{"compound": "a free-standing (111) film of 10 cation layers cut from monoclinic (P21/c) HfO2", "system": "bare", "method": "r²SCAN+rVV10", "remark": "the same calculation in HSE06 missed its lab check; the k-mesh can miss a band edge", "mean bulk-based ionization potential (IP) of the top and bottom surfaces [eV]": 7.39}